Q: What does harmonic transition-state theory on r2SCAN+rVV10//rev-vdW-DF2 give for *SiH4 → *SiH3 + *H on Mo(110) predosed with oxygen to 10.7 atoms nm⁻² (1.12 nm² cell) (remark: the same calculation in rev-vdW-DF2 missed its lab check on clean surfaces' barriers; the layer rearranges into a lower form than its reference; the layer rearranges into a higher form than its reference, and a lower one may exist; an adsorbed state may be short-lived; the layer has a lower arrangement that the search missed)?
A: The log10 of the site-normalized backward rate constant in s⁻¹ at unit coverages, 300 °C is -2.3.